Calculated properties

compound; case; functional; remark; smallest bonded Ir–Ir distance [angstrom]; upper end of the Ir–Ir bond-length range [angstrom]; Ir–Hf bond length to the adsorbate [angstrom]
clean Ir(111) surface; "surface Ir atom (bonded to 9 Ir, and to Hf of the adsorbate; 0.1 Å above the adsorbate-free surface's top heavy atom; one of 2 alike) beside intact adsorbed HfCp(NMe2)3, θ = 0.98 nm⁻²"; r²SCAN+rVV10; partly dissociated, with a bond stretched by over 18%; 2.63; 2.83; 2.76